Simulation summary

compound	symmetry	theory	computed band gap [eV]
Al2Ga3InSb6	Pmm2, orthorhombic	HSE06	0.90
TiW2N3	R32	SCAN	0.00